DFT results

HSE run on RuSrP2O8 [C2/m] finished: energy of formation = -2.26 eV/atom
PET-OMat-S (machine-learned potential) run on BeSnCdSe3 [P2_1/m] finished: energy of formation = -0.47 eV/atom
MS1 run on Zn3Mo2O9 [P21/m] (remark: doubtful: it includes the strain energy of another functional's geometry) finished: energy of formation = -1.79 eV/atom
GGA-PBEsol run on TiK2RbCl6 [R-3] finished: energy of formation = -1.88 eV/atom
SevenNet-l3i5 (machine-learned potential) run on AlCo2Ta [Fm-3m] finished: energy of formation = -0.50 eV/atom
rev-vdW-DF2 run on NbAu [P4/mmm] (remark: doubtful: it includes the strain energy of another functional's geometry) finished: energy of formation = -0.13 eV/atom
SevenNet-l3i5 (machine-learned potential) run on AuAgPd2Sb8 [I4/mmm] finished: energy of formation = -0.07 eV/atom
SevenNet-l3i5 (machine-learned potential) run on CuGeNO [Pmc21] finished: energy of formation = -0.52 eV/atom
HSE run on ZrCu3NaTe2S2 [Cmm2] finished: energy of formation = -0.80 eV/atom
GGA-PBEsol run on ZnPt3Sr2Ge4 [P-4m2] finished: energy of formation = -0.73 eV/atom
r²SCAN run on Co3MoGe4 [R3] finished: energy of formation = -0.01 eV/atom
r²SCAN run on Cd4Hg2MgZnTe8 [P1] finished: energy of formation = -0.52 eV/atom
rMS-RPBEl run on SnGeSi8 [Cm] (remark: doubtful: it includes the strain energy of another functional's geometry) finished: energy of formation = 0.06 eV/atom
HSE run on WNb3 [R-3m] (remark: doubtful: it includes the strain energy of another functional's geometry) finished: energy of formation = -0.01 eV/atom
optB86b-vdW run on MoVAs4 [Cm] (remark: doubtful: it includes the strain energy of another functional's geometry) finished: energy of formation = -0.33 eV/atom
r2SCAN+D3(BJ) run on Ga4In3ScO12 [C2/m] (remark: doubtful: it includes the strain energy of another functional's geometry) finished: energy of formation = -2.25 eV/atom
DFT-LDA run on LaScGa2 [Fm-3m] (remark: doubtful: it includes the strain energy of another functional's geometry) finished: energy of formation = -0.54 eV/atom
r²SCAN run on Ba2SrV2O8 [R-3m] finished: energy of formation = -3.16 eV/atom
GGA-PBEsol run on MoCo2Si3 [R3m] finished: energy of formation = -0.48 eV/atom
optB88-vdW run on Ni3PtCoFe3 [Fmmm] (remark: doubtful: it includes the strain energy of another functional's geometry) finished: energy of formation = -0.07 eV/atom
DFT-LDA run on Zn5Sc4Ca [P4/mmm] (remark: doubtful: it includes the strain energy of another functional's geometry) finished: energy of formation = -0.35 eV/atom
r²SCAN run on In2AlNAs2 [I-4m2] finished: energy of formation = -0.23 eV/atom
HSE run on AuY2Si2 [P4/mbm] (remark: doubtful: it includes the strain energy of another functional's geometry) finished: energy of formation = -0.87 eV/atom
BEEF-vdW run on Sn4NiPd [P2_1/c] (remark: doubtful: it includes the strain energy of another functional's geometry) finished: energy of formation = -0.13 eV/atom
r2SCAN+rVV10 run on CuLaS2 [P3m1] finished: energy of formation = -1.63 eV/atom
GGA-PBEsol run on InZn2NaS4 [Cm] finished: energy of formation = -0.75 eV/atom
MACE-MPA-0 (machine-learned potential) run on Fe3W2Si [P6_3/mmc] finished: energy of formation = -0.26 eV/atom
HSE run on RuRhCo [I4mm] (remark: doubtful: it includes the strain energy of another functional's geometry) finished: energy of formation = 0.10 eV/atom
MACE-MPA-0 (machine-learned potential) run on BiCaO3 [P2_1/c] finished: energy of formation = -2.01 eV/atom
r²SCAN run on NbHf3CN2 [Imm2] finished: energy of formation = -1.27 eV/atom
HSE run on SnY4SiS2 [I-4m2] finished: energy of formation = -1.53 eV/atom
r²SCAN run on Rh4Nb4AsP3 [Pm] finished: energy of formation = -0.90 eV/atom